DFT results

Calculations on Ba6Zn7F26 (barium zinc fluoride) in C2/m with DFT (r2SCAN) yield a mean electronic permittivity of 2.46.
With DFT (r2SCAN), we obtain for the La-Zn-Sn compound LaZnSn in P6_3/mmc a superconducting temperature at other mu star (0.10) of 0.00 K and a superconducting temperature at other mu star (0.16) of 0.00 K.
With DFT (r2SCAN), we obtain for KMoO2(PO4) in Fddd a volume of 14.8 Å³/atom.
Calculations on zincblende aluminum phosphide with DFT (r2SCAN) yield a rms displacement along one axis at 298 K (Al) of 0.083 Å and a rms displacement along one axis at 298 K (P) of 0.079 Å.
Measurements on CaWO4 (I41/a) find a density of 6060 kg/m³ and a formation enthalpy of -387 kcal/mol (298 K). With DFT (r2SCAN), we obtain for calcium tungstate in P2/c an energy above hull of 33 meV/atom, a cohesive energy of 6.41 eV/atom, a density of 6.27 g/cm³ and a formation energy with spin-orbit coupling of -2.834 eV/atom.
Calculations on ScNi2Si3 (scandium nickel silicide) in I4/mmm with DFT (r2SCAN) yield a highest phonon frequency of 468 cm-1, a mean phonon frequency of 261 cm-1, a Debye temperature of the mean phonon frequency of 500 K, a widest phonon gap of 14 cm-1, a zero point energy of 48.5 meV/atom and an isochoric specific heat at 298 K of 0.525 J/(g K).
Calculations on TlBi2Cl7 (thallium bismuth chloride) in P-1 with r2SCAN+rVV10 yield a vibrational free energy (50 K) of 21 meV/atom, a vibrational free energy (100 K) of 13 meV/atom, a vibrational free energy (200 K) of -16 meV/atom, a vibrational free energy (298 K) of -56 meV/atom, a vibrational free energy (600 K) of -224 meV/atom and a vibrational free energy (1000 K) of -507 meV/atom.
With DFT (r2SCAN), we obtain for Ga2SeS2 in Imm2 a rms displacement at 298 K (Ga, a) of 0.099 Å, a rms displacement at 298 K (Ga, b) of 0.104 Å, a rms displacement at 298 K (Ga, c) of 0.104 Å, a rms displacement at 298 K (Se, a) of 0.137 Å, a rms displacement at 298 K (Se, b) of 0.104 Å and a rms displacement at 298 K (Se, c) of 0.098 Å.
With DFT (r2SCAN), we obtain for Mn2GaGe (manganese gallium germanide) in I4mm a highest phonon frequency of 268 cm-1, a mean phonon frequency of 165 cm-1, a Debye temperature of the mean phonon frequency of 316 K, a widest phonon gap of 0 cm-1, a zero point energy of 30.6 meV/atom and an isochoric specific heat at 298 K of 0.373 J/(g K).
Calculations on the Y-Rh-Ga compound Y3Rh3Ga8 in Immm with DFT (r2SCAN) yield a plasma energy of 3.1 eV, a root mean square Fermi speed of 0.35 ×10⁶ m/s, a coupling weighted logarithmic mean phonon energy of 14 meV, a coupling weighted root mean square phonon energy of 17 meV, a lambda times mean square phonon energy of 150 meV² and a phonon energy below which half of lambda lies of 14 meV.
With DFT (r2SCAN), we obtain for LaCO in C2/m a strongest Raman line of 1921 cm-1, a strongest Raman line percent of area of 32, a strongest Raman line efficiency of 490 ×10⁻⁹ per cm per sr, a total Raman efficiency of 1500 ×10⁻⁹ per cm per sr and a mean electronic permittivity of 4.34.
Calculations on BaZnPF in P4/nmm with r2SCAN+SOC (remark: The undoped crystal's own electrons and holes change the coefficient by 10 μV/K or more up to 10¹⁸ per cm³ at 600 K and up to 10¹⁹ at 900 K, and the second set's often at heavier doping and lower temperature too. Those values hang on the gap, and on giving electrons and holes the same relaxation time. r2SCAN usually makes a gap too narrow. HSE06 gives these bands a gap of 1.19 eV) yield a undoped conductivity over relaxation time (a, 600 K) of 0.015 ×10¹⁸ per Ω m s, a undoped conductivity over relaxation time (a, 900 K) of 0.25 ×10¹⁸ per Ω m s, a undoped conductivity over relaxation time (c, 600 K) of 0.00056 ×10¹⁸ per Ω m s and a undoped conductivity over relaxation time (c, 900 K) of 0.0069 ×10¹⁸ per Ω m s.